Y2CoRhAl in Imm2 by r2SCAN -> relative change in magnetic moment per unit volumetric strain, (dM/M)/(dV/V) 5.68, hydrostatic bulk modulus 91.0 GPa
F9NiSn3 in Cc by r²SCAN+U -> relative change in magnetic moment per unit volumetric strain, (dM/M)/(dV/V) 0.65, hydrostatic bulk modulus 14.3 GPa